TiRuSi (Ima2) by DFT-r2SCAN → energy of formation -0.9 eV per atom
La3Rh4Al7 (C2/m) by DFT-r2SCAN → plasma frequency 3.36 eV, rms Fermi velocity 4.02 ×10⁵ m/s, resistivity times mean free path 18.7 ×10⁻¹⁶ Ω m², lowest plasma frequency 2.20 eV, highest plasma frequency 4.37 eV, resistivity times mean free path along best axis 11.9 ×10⁻¹⁶ Ω m²
K2Mo3As4O20 (C2/c) by DFT-r2SCAN → electrons per atom (filled shells, As 4p) 1.2, band centre from the valence band top (filled shells, As 4p) -4.85 eV, electrons per atom (filled shells, O 2p) 4.8, band centre from the valence band top (filled shells, O 2p) -2.27 eV
TlCdCrF6 (Imma) by DFT-HSE06 → theoretical least direct gap 5.18 eV, theoretical band gap with spin-orbit coupling 5.08 eV
Ca3Au2Zn4 (C2/m) by DFT-r2SCAN → elastic constant (C11) 79.7 GPa, elastic constant (C12) 55.6 GPa, elastic constant (C13) 29.5 GPa, elastic constant (C22) 98.4 GPa, elastic constant (C23) 52.9 GPa, elastic constant (C33) 81.5 GPa
Ca3YZr2As6 (C2/m) by DFT-r2SCAN → states at the Fermi level per eV per atom of its element (Ca 3d) 0.10, states at the Fermi level per eV per atom of its element (Y 4d) 0.11, states at the Fermi level per eV per atom of its element (Zr 4d) 0.13, states at the Fermi level per eV per atom of its element (As 4s) 0.003, states at the Fermi level per eV per atom of its element (As 4p) 0.34
AgCdSb (F-43m) by r²SCAN+rVV10 → theoretical band gap with spin-orbit coupling 0.00 eV
CaNiIn6 (P4/mmm) by DFT-r2SCAN (remark: metallic, and in good metals electrons carry most of the heat) → bulk over shear modulus 2.28, longitudinal sound speed 3.64 km/s, transverse sound speed 1.92 km/s, mean sound speed 2.14 km/s, Debye temperature 220 K, minimum lattice thermal conductivity 0.50 W/(m K)